According to DFT-r2SCAN, Y3Pd3Zn8 (Immm) has a mean Bader effective charge Q_B of Y of 1.70 e, a mean Bader effective charge Q_B of Pd of -0.88 e and a mean Bader effective charge Q_B of Zn of -0.31 e. At the DFT-r2SCAN level, MoTa2Ti4 (P-1, triclinic) shows a mean Bader effective charge Q_B of Ti of 0.65 e, a mean Bader effective charge Q_B of Ta of -0.69 e and a mean Bader effective charge Q_B of Mo of -1.23 e. At the r²SCAN+rVV10 level, Ba2OSe (I-42d, tetragonal) shows a mean Bader effective charge Q_B of Ba of 1.44 e, a mean Bader effective charge Q_B of O of -1.45 e and a mean Bader effective charge Q_B of Se of -1.43 e. According to DFT-r2SCAN, Au5PdMn2 (Pbam, orthorhombic) has a mean Bader effective charge Q_B of Mn of 1.07 e, a mean Bader effective charge Q_B of Pd of -0.19 e and a mean Bader effective charge Q_B of Au of -0.39 e. According to DFT-r2SCAN, InAu4Ag4 (I4/mmm, tetragonal) has a mean Bader effective charge Q_B of Ag of 0.11 e, a mean Bader effective charge Q_B of Au of -0.28 e and a mean Bader effective charge Q_B of In of 0.70 e. According to DFT-r2SCAN, Ta2Fe3S8 (Pbam, orthorhombic) has a mean Bader effective charge Q_B of Fe of 0.83 e, a mean Bader effective charge Q_B of Ta of 1.91 e and a mean Bader effective charge Q_B of S of -0.79 e. At the DFT-r2SCAN level, ScMgCo (Cmcm) shows a mean Bader effective charge Q_B of Sc of 1.41 e, a mean Bader effective charge Q_B of Mg of 0.33 e and a mean Bader effective charge Q_B of Co of -1.74 e. At the DFT-r2SCAN level, Ba3SrPd8 (R3m) shows a mean Bader effective charge Q_B of Ba of 1.16 e, a mean Bader effective charge Q_B of Sr of 1.35 e and a mean Bader effective charge Q_B of Pd of -0.60 e. According to DFT-r2SCAN, ScZnAl2 (P4/mmm) has a mean Bader effective charge Q_B of Sc of 1.33 e, a mean Bader effective charge Q_B of Zn of -0.82 e and a mean Bader effective charge Q_B of Al of -0.25 e. At the DFT-r2SCAN level, Mn2WB4 (Immm, orthorhombic) shows a mean Bader effective charge Q_B of W of 1.20 e, a mean Bader effective charge Q_B of Mn of 0.72 e and a mean Bader effective charge Q_B of B of -0.66 e. At the DFT-r2SCAN level, Pt8SiB2 (C2/m, monoclinic) shows a mean Bader effective charge Q_B of Pt of -0.34 e, a mean Bader effective charge Q_B of Si of 1.87 e and a mean Bader effective charge Q_B of B of 0.44 e. At the DFT-r2SCAN level, NbBi2NaO6 (P2_1/c, monoclinic) shows a mean Bader effective charge Q_B of Na of 0.88 e, a mean Bader effective charge Q_B of Bi of 1.96 e, a mean Bader effective charge Q_B of Nb of 2.84 e and a mean Bader effective charge Q_B of O of -1.27 e. According to r²SCAN+rVV10, NbI5Br (Cm) has a mean Bader effective charge Q_B of Nb of 1.80 e, a mean Bader effective charge Q_B of I of -0.28 e and a mean Bader effective charge Q_B of Br of -0.41 e. At the DFT-r2SCAN level, ordered Ni3Ga0.75Al0.25 (P4/mmm, tetragonal) shows a mean Bader effective charge Q_B of Ni of -0.29 e, a mean Bader effective charge Q_B of Ga of 0.46 e and a mean Bader effective charge Q_B of Al of 2.05 e. According to DFT-r2SCAN, Na2NpTi2S6 (C2/m) has a mean Bader effective charge Q_B of Na of 0.87 e, a mean Bader effective charge Q_B of Np of 1.94 e, a mean Bader effective charge Q_B of Ti of 1.77 e and a mean Bader effective charge Q_B of S of -1.20 e. At the r²SCAN+U level, Fe3O8 (R-3m, rhombohedral) shows a mean Bader effective charge Q_B of Fe of 1.90 e and a mean Bader effective charge Q_B of O of -0.71 e. At the DFT-r2SCAN level, Pt4Mg3Si2 (C2/m, monoclinic) shows a mean Bader effective charge Q_B of Mg of 1.64 e, a mean Bader effective charge Q_B of Pt of -1.82 e and a mean Bader effective charge Q_B of Si of 1.18 e. According to DFT-r2SCAN, Sr2CaPN (P4/mmm) has a mean Bader effective charge Q_B of Sr of 1.39 e, a mean Bader effective charge Q_B of Ca of 1.40 e, a mean Bader effective charge Q_B of P of -2.13 e and a mean Bader effective charge Q_B of N of -2.04 e. According to r²SCAN+rVV10, Ag2WS4 (silver tungsten sulfide) (P-42m, tetragonal) has a mean Bader effective charge Q_B of Ag of 0.42 e, a mean Bader effective charge Q_B of W of 1.73 e and a mean Bader effective charge Q_B of S of -0.64 e. At the r²SCAN+U+rVV10 level, NiCa2O3Br (P4/nmm, tetragonal) shows a mean Bader effective charge Q_B of Ca of 1.57 e, a mean Bader effective charge Q_B of Ni of 1.38 e, a mean Bader effective charge Q_B of O of -1.26 e and a mean Bader effective charge Q_B of Br of -0.76 e. According to DFT-r2SCAN, GaPd4Ca2As3 (P-4m2, tetragonal) has a mean Bader effective charge Q_B of Ca of 1.45 e, a mean Bader effective charge Q_B of Pd of -0.52 e, a mean Bader effective charge Q_B of Ga of 0.38 e and a mean Bader effective charge Q_B of As of -0.40 e. At the r²SCAN+rVV10 level, OsCs2Cl2F4 (Fmmm, orthorhombic) shows a mean Bader effective charge Q_B of Cs of 0.91 e, a mean Bader effective charge Q_B of Os of 2.05 e, a mean Bader effective charge Q_B of Cl of -0.55 e and a mean Bader effective charge Q_B of F of -0.69 e. At the DFT-r2SCAN level, PtV3N (C2/m, monoclinic) shows a mean Bader effective charge Q_B of V of 1.00 e, a mean Bader effective charge Q_B of Pt of -1.26 e and a mean Bader effective charge Q_B of N of -1.73 e. According to DFT-r2SCAN, RhCoS4 (P2_1/c, monoclinic) has a mean Bader effective charge Q_B of Co of 0.75 e, a mean Bader effective charge Q_B of Rh of 0.54 e and a mean Bader effective charge Q_B of S of -0.32 e. At the DFT-r2SCAN level, Al2GaMgBa (Imm2, orthorhombic) shows a mean Bader effective charge Q_B of Ba of 1.15 e, a mean Bader effective charge Q_B of Mg of 1.40 e, a mean Bader effective charge Q_B of Ga of -1.74 e and a mean Bader effective charge Q_B of Al of -0.41 e. At the DFT-r2SCAN level, Sc4CuC2Bi (P-6m2, hexagonal) shows a mean Bader effective charge Q_B of Sc of 1.64 e, a mean Bader effective charge Q_B of Cu of -1.16 e, a mean Bader effective charge Q_B of C of -2.24 e and a mean Bader effective charge Q_B of Bi of -0.90 e. According to r²SCAN+U, MnMg6CaO8 (P4/mmm, tetragonal) has a mean Bader effective charge Q_B of Ca of 1.48 e, a mean Bader effective charge Q_B of Mg of 1.75 e, a mean Bader effective charge Q_B of Mn of 1.46 e and a mean Bader effective charge Q_B of O of -1.68 e. According to DFT-r2SCAN, NbHfB4 (P6/mmm, hexagonal) has a mean Bader effective charge Q_B of Hf of 1.68 e, a mean Bader effective charge Q_B of Nb of 1.42 e and a mean Bader effective charge Q_B of B of -0.77 e. At the DFT-r2SCAN level, NbCuS3 (Pnma, orthorhombic) shows a mean Bader effective charge Q_B of Cu of 0.53 e, a mean Bader effective charge Q_B of Nb of 1.95 e and a mean Bader effective charge Q_B of S of -0.82 e. According to r²SCAN+U, Yb2CoS2O14Te2 (P-1, triclinic) has a mean Bader effective charge Q_B of Yb of 2.27 e, a mean Bader effective charge Q_B of Co of 1.45 e, a mean Bader effective charge Q_B of Te of 2.41 e, a mean Bader effective charge Q_B of S of 4.11 e and a mean Bader effective charge Q_B of O of -1.36 e. According to DFT-r2SCAN, Hf3Co4As4 (Pm) has a mean Bader effective charge Q_B of Hf of 1.64 e, a mean Bader effective charge Q_B of Co of -0.23 e and a mean Bader effective charge Q_B of As of -1.00 e. At the DFT-r2SCAN level, Ga2InLa8 (Immm, orthorhombic) shows a mean Bader effective charge Q_B of La of 0.63 e, a mean Bader effective charge Q_B of In of -1.69 e and a mean Bader effective charge Q_B of Ga of -1.67 e.